First-principles data

An Au interstitial (Au_i) in NbB2 in #191 was studied in RPBE on r²SCAN geometries (remark: not checked against measurements; it pushes an atom of B off its site), where its heat of solution of Au from bulk gold equals 8.77 eV.
Within RPBE on r²SCAN geometries, Si on Al's site in RhAl in Pm-3m (rich limits set by the pure elements or spontaneous vacancies, ignoring other compounds) (remark: not checked against measurements) is found to have a Si impurity formation energy in the Rh-rich limit, referenced to bulk Si of -0.88 eV and a Si impurity formation energy in the Al-rich limit, referenced to bulk Si of 0.70 eV.
Mn incorporated on the Al sublattice (Mn_Al) in NbAl3 in #139 (lowest-energy inequivalent site, rich limits bounded by the elemental phases or spontaneous vacancy formation, competing compounds not considered) was studied in PBEsol on r²SCAN geometries (remark: not checked against measurements), where its Mn impurity formation energy in the Nb-rich limit, referenced to bulk Mn equals 0.62 eV and its Mn impurity formation energy in the Al-rich limit, referenced to bulk Mn equals 1.19 eV.
A C interstitial (C_i) in MoP in #187 (lowest-energy site, diamond reference for C) was studied in RPBE on rescaled r²SCAN geometries (remark: not checked against measurements), where its energy of solution ΔE_sol (ZPE not included) equals 3.69 eV.
Within optB86b-vdW on r²SCAN geometries, Cr incorporated on the Ta sublattice (Cr_Ta) in Ta4N3 in #139 (ordered-vacancy NaCl-type structure, most stable of the symmetry-inequivalent sites) (remark: not checked against measurements) is found to have a dissolution energy of Cr with elemental bulk Cr and Ta as reference states of 1.26 eV.
an extra Rh in BPSG doped at 3 B and 2 P per 14 Si (charge state q = +2, electron chemical potential at midgap, average over the cells' most stable sites) was studied in DD-PBE0 on r²SCAN geometries (remark: not checked against measurements; the glass is a bond-switching model), where its incorporation energy relative to an isolated Rh atom equals -0.94 eV.
Within optB86b-vdW on r²SCAN geometries, Sc incorporated on the Zr sublattice (Sc_Zr) in ZrC in #225 (remark: not checked against measurements) is found to have a dissolution energy of Sc with elemental bulk Sc and Zr as reference states of 0.93 eV.
Nitrogen trapped by the boron vacancy in TiB2 in #191 (N 3-fold coordinated to B, vacancy creation included, N from NH3 precursor giving off H2, B removed to its elemental phase) was studied in r2SCAN meta-GGA (remark: not checked against measurements), where its energy of solution ΔE_sol (ZPE not included) equals 4.01 eV and its solution energy E_sol including zero-point energy equals 3.57 eV.
Within r²SCAN+rVV10 on rescaled r²SCAN geometries, carbon trapped by the zirconium vacancy in ZrB2 in #191 (3 B adjacent to C, host B shifted off the ideal sites, including the cost of creating the vacancy, reference states: diamond for C, pure Zr for the removed atom) (remark: not checked against measurements) is found to have an energy of solution ΔE_sol (ZPE not included) of 8.74 eV.
Within RPBE on rescaled r²SCAN geometries, a S interstitial (S_i) in Ni2Al3 in #164 (energetically preferred kick-out site, S on the Ni site with the Ni atom pushed off-lattice, S coordinated by 7 Al, H2S as S source, H2 as by-product) (remark: not checked against measurements; the lowest interstitial has a host atom off its site, which may take a high barrier to reach; in the undisturbed crystal it would dissolve less, bind to vacancies more strongly and perhaps move faster) is found to have an energy of solution ΔE_sol (ZPE not included) of 1.58 eV and a dissolution energy with r2SCAN zero-point correction of 1.49 eV.
Within r2SCAN meta-GGA, interstitial Mo in densified vitreous SiO2 (charge state q = +3, electron chemical potential at midgap, average over the cells' most stable sites) (remark: not checked against measurements; the glass is a bond-switching model) is found to have an insertion energy relative to bulk Mo of 6.54 eV and an incorporation energy relative to an isolated Mo atom of 0.92 eV.
Within PBEsol on r²SCAN geometries, Al incorporated on the Nb sublattice (Al_Nb) in NbSi2 in #180 (remark: not checked against measurements) is found to have a dissolution energy of Al with elemental bulk Al and Nb as reference states of 3.10 eV.
Within r²SCAN+rVV10 on r²SCAN geometries, an extra Rh atom in amorphous GeSe2 (charge +1, Fermi level at mid-gap, mean over cells' lowest sites) (remark: not checked against measurements; a learned potential made the glass; the guest binds to a flaw of the glass in some cells) is found to have an insertion energy relative to bulk Rh of -0.69 eV and an incorporation energy relative to an isolated Rh atom of -6.47 eV.
an interstitial Mg atom in hydrogenated amorphous carbon (a-C:H) containing 36 at.% H (charge state q = +1, electron chemical potential at midgap, average over the cells' most stable sites) was studied in r2SCAN meta-GGA (remark: not checked against measurements; the glass is a bond-switching model; charge or spin leaves the guest in some cells), where its insertion energy relative to bulk Mg equals 1.60 eV and its incorporation energy relative to an isolated Mg atom equals -0.11 eV.
an extra Sn atom in amorphous SiO2 with one OH group per six Si (charge state q = +1, electron chemical potential at midgap, average over the cells' most stable sites) was studied in DD-PBE0 on r²SCAN geometries (remark: not checked against measurements; the glass is a bond-switching model), where its incorporation energy relative to an isolated Sn atom equals -1.75 eV.
Within r2SCAN meta-GGA, a single interstitial Bi atom in a-Ru50Zr50 (largest interstitial voids as initial sites, relaxed, arithmetic mean over sites) (remark: not checked against measurements; a learned potential made the glass) is found to have an insertion energy relative to bulk Bi of 0.55 eV and a solution energy at the saddle point of the lowest-barrier hop, relative to bulk Bi of 1.80 eV.